| Formula | System | Theory | Remark | log₁₀ rate constant (s⁻¹) at 200 °C | log₁₀ rate constant (s⁻¹) at 300 °C | log₁₀ rate constant (s⁻¹) at 400 °C |
|---|---|---|---|---|---|---|
| inward diffusion of S at the ferromagnetic Co(0001) surface | 2.1 sulfur atoms per square nanometre, from its most stable site on the surface to its most stable site 2.15 to 4.3 Å down | r²SCAN+rVV10 + harmonic transition-state theory on rescaled rev-vdW-DF2 geometries and vibrations | not checked against measurements; the saddle leads to a state with a displaced host atom | -38.6 | -29.7 | -23.4 |
| inward diffusion of F at the Al/Ru-terminated RuAl(110) surface | the most weakly bound atom of an adsorbed layer of 5.3 F atoms/nm² (4 per cell), with the others left on the surface, from its most stable site on the surface to that up to 2.15 Å deep | r²SCAN+rVV10 + harmonic transition-state theory on rescaled rev-vdW-DF2 geometries and vibrations | not checked against measurements; the slab may have a lower magnetic state | -34.6 | -26.4 | -20.7 |
| inward diffusion of C at the Si/Ti-terminated C54-TiSi2(131) surface | axes a < b < c, 1.4 C atoms/nm², from its most stable site up to 2.15 Å deep to that 2.15 to 4.3 Å deep | RPBE + harmonic transition-state theory on rescaled rev-vdW-DF2 geometries and vibrations | not checked against measurements; a host atom moved far off its site | -1.6 | 0.9 | 2.7 |
| F migration toward the interior of CoSi2 at its Co/Si-terminated (110) facet | 9.9 F/nm² (8/cell), weakest-bound adatom, surface → subsurface (≤ 2.15 Å deep), most stable site of each, rest on the surface | rev-vdW-DF2 + harmonic transition-state theory | not checked against measurements; the shallow and deep sites lie at nearly one depth; the layer reconstructs the surface, and other reconstructions may be lower; metastable, as a structure with a displaced host atom lies lower; the saddle leads to a state with another adatom moved | -22.4 | -16.4 | -12.1 |